DFT results

r2SCAN run on Nd3CuSnS7 (P63) finished: V/N = 22.9 Å3/atom